DFT results

Formula; Space group; System; Theory; Remark; Result
C12H24P2Te2; P-1, #2; -; rVV10; -; ΔEf -0.09 eV atom⁻¹
VSi7C8; P3m1, #156; -; PET-OMat-S (machine-learned potential); -; "modulus of rigidity (Hill average) 142.9 GPa; VRH-averaged elastic modulus E 348.1 GPa; c11 436.9 GPa; c12 106.5 GPa; c13 72.34 GPa; c33 474.3 GPa"
HfZrO4; Pmmn; -; DFT-PBEsol; -; electron effective mass 0.89 m₀
La2RhPt3Pb4; P-4m2; -; PET-OMAD-S (machine-learned potential); without LO-TO splitting; highest Γ-point phonon frequency 175 cm^-1
ordered CaNiSi0.75Ge0.25; R3, #146; (0001)-plane biaxial strain: +3%; DFT-r2SCAN; -; "a-axis length 8.930 Å; cell length c 10.32 Å; density 3.856 g/cm3; mean nearest-neighbour distance 2.463 Å; smallest first-neighbour distance of calcium 2.866 Å; longest Ca bond length in the first coordination shell 3.856 Å"
BaZnGe2O6; R-3, #148; -; PBEsol+D3(BJ)+U; -; cell volume per atom 13.6 A^3/atom
NbMo3S4Se4; P-6m2, #187; -; v2-sregTM; -; computed energy band gap 0.00 eV
Ta6CrMo5; Immm, #71; (010)-plane biaxial strain: +3%; BEEF-vdW; -; computed energy band gap 0.00 eV
Ta8NbV5; Pm; -1% uniaxial strain along [100]; DFT-PBEsol; -; cell volume per atom 16.0 A^3/atom
Ba3Sr3Pb2SbGe3; C2, #5; -; SevenNet-l3i5 (machine-learned potential); -; cell volume per atom 35.8 A^3/atom
Nb4Mn4Ni4Zn3Ga; P-43m, #215; -; DFT-PBEsol; -; "density 8.839 g/cm3; mean nearest-neighbour distance 2.547 Å; a-axis length 5.898 Å; average nearest-neighbor distance at the 8-coordinate Zn site 2.553 Å"
YbFCl; P4/nmm, #129; -; DFT-HSE06; -; "strong-absorption edge at α = 10 × 10⁴ cm⁻¹ 8.509 eV; R(589 nm) 7.160 %; index of refraction at 589 nm 1.731; imaginary refractive index (589 nm) 0.000; index of refraction at 193 nm 1.928; imaginary refractive index (193 nm) 0.000"
Sc3GaAl2N6; Cm, #8; +1.6% uniaxial deformation along [001]; DFT-r2SCAN; -; cell volume per atom 12.3 A^3/atom
NiAs-type BaO; P63/mmc; at 8 GPa; DFT (LDA); doubtful; direction-averaged hole mass mh (harmonic mean) 1.026 m₀
Mg2Sc2Pd3Pt9; Fmm2, #42; -; BEEF-vdW; -; N(E) within ~0.4 eV of EF 0.784 states/eV per atom
ZrCr3Al2C2; P3m1, #156; -; DFT-PBEsol; -; bulk elastic modulus 173 GPa